DFT results

[r2SCAN meta-GGA] Bi_Ta in a-TaC, mean value over the sites sampled (remark: not checked against measurements; a learned potential made the glass; some hops don't start from their lowest state; some hops differ from the host atom's; sites were chosen for an easy hop of the host's atom): binding energy of the solute–V_Ta pair at neighbouring sites (positive = bound) = 0.93 eV
[PBE0-D3(BJ)//ωB97X-D3(BJ)] gas-phase metathesis reaction between Hf(N(CH3)2)4 and SiCl4 yielding Hf(N(CH3)2)3Cl plus SiCl3N(CH3)2 (remark: not checked against measurements; a far lower saddle may exist): 298 K activation enthalpy for the singlet channel measured from the separated-reactant asymptote = -49.8 kJ mol⁻¹
[r2SCAN on HSE06 geometries] HfSiO4 (I41/amd), Si–B defect pair (SiHf–BSi), charge 0, spin 1/2, about C1 symmetry, nucleus: Hf with 8 O at 2.00 to 2.49 Å, 2.49 Å from the atom with the most spin (remark: a lower, rearranged state exists): Voronoi atomic spin population ρ = -0.010 electrons
[ωB97X-D3(BJ)] complex of Ta(CH3)2Cl3 with Al(CH3)Cl2 formed when Ta(CH3)3Cl2 and AlCl3 exchange ligands in the gas phase, spin singlet: Al–C separation for the bond created by the reaction = 1.93 Å, Mayer bond order (MBO) of the Al–C bond created during the reaction = 1.15
[harmonic transition-state theory on RPBE//rev-vdW-DF2] AlCl3* → AlCl2* + Cl* on the Al-terminated RuAl(100) surface with 2.5 acac/nm² preadsorbed, 1.61 nm² cell, acac: acetylacetonate (remark: the saddle has no imaginary mode on a rigid slab; any barrier to entering the layer is left out; may be too fast, as any rise to the separated fragments isn't counted): base-10 logarithm of the reaction probability per incident gas molecule at 300 °C, if not blocked by the layer = -2.6
[DFT (PBEsol)] hydroxylated α-cristobalite SiO2(101) (single silanols, 4.9 OH/nm²), band of the Si-O stretch of OH bonded to Si (2 modes per cell) at the reacting site after the step O-HfI3* + NH3 → O-HfI2(NH2)* + HI (earlier: HfI4 binds at O-H and loses I as HI), 1.6 nm² per periodic cell (remark: another conformer than in r2SCAN+rVV10; the product may have lower forms): average bond length for the stretching mode = 1.620 Å
[DD-PBE0 on HSE06 geometries] HfZrO4 (Pc), W–Si defect pair (WHf–SiHf), polar orthorhombic phase, Hf and Zr in alternate (001) planes, charge +1, spin 1/2, about C1 symmetry, nucleus: O with 1 W at 1.87 Å and 2 Zr at 2.09 to 2.16 Å, 1.87 Å from the atom with the most spin: a_iso(¹⁷O) = 3.20 MHz, anisotropic ¹⁷O hyperfine coupling constant b (A∥ = a + 2b) = -3.74 MHz, ¹⁷O quadrupole coupling constant = 2.71 MHz, Voronoi atomic spin population ρ = 0.014 electrons
[r2SCAN meta-GGA] Ru2Al3 (I4/mmm), P bound to the Al vacancy, minimum-energy Al position, P coordination: 5 Ru + 5 Al (remark: rough, from a coarse k-mesh): relaxation volume = -2.0 Å^3
[r2SCAN+rVV10//rev-vdW-DF2] decomposition of *Rh(CH2CHCH2)3 to *Rh(CH2CHCH2)2 and *CH2CHCH2 on NH-modified Rh(211) (NH coverage 7.9 nm⁻²), slab cell with a surface area of 1.78 nm² (remark: the same calculation in rev-vdW-DF2 missed its lab check on clean surfaces' barriers; an adsorbed state may be short-lived; the slab's lower magnetic state isn't used): forward barrier Ea,fwd, referenced to the adsorbed reactant = 0.13 eV
[r2SCAN meta-GGA] amorphous Ga-Zn oxide (Ga:Zn = 5:1), Ga atom (bonded to 4 O; 3.24 Å from the defect) at interstitial H (charge -1; as H on metal; nearest metals Ga at 1.5 Å, Ga at 2.7 Å, Ga at 2.8 Å, Ga at 3.2 Å and Zn at 3.4 Å) (remark: not checked against measurements; a learned potential made the glass; usually not the lowest form at this charge; without the cell's charged background, about 0.2 eV higher per unit of positive charge; with the core hole its sign may differ): ΔEB(Ga 1s, initial state) with respect to the pristine-film Ga average = -0.09 eV, Ga 1s binding energy shift in the initial-state approximation, relative to the same atom without the defect = 0.09 eV
[r2SCAN+rVV10] amorphous Al2O3 with a surface fluorine density of 7.2 nm⁻², surface Al atom (bonded to F and 4 O, and to C of the adsorbate; 1.8 Å below the adsorbate-free surface's top heavy atom) beside intact adsorbed CF2, at a coverage of 0.90/nm² (remark: one small patch, and a learned potential made the glass; the surface is metastable, as it has a lower form; at best metastable, as a reacted form is lower): length of the Al–F bond = 1.82 Å, minimum bond distance r_min(Al–O) = 1.85 Å, longest Al–O bond length = 2.02 Å, aluminum–carbon bond distance to the adsorbate = 2.14 Å
[HSE06 hybrid DFT] oxygen vacancy with an added hydrogen atom near the interface of Al2O3 deposited on GaN(0001), 1.1 Å into amorphous Al2O3 from interface 1 (Ga face, (0001), of GaN) (remark: one site in one model; one charge is only metastable; includes a wider rearrangement of the stack; its depth differs with its charge; this method missed its lab check): (+1/-1) charge transition level above the VBM of GaN = 3.36 eV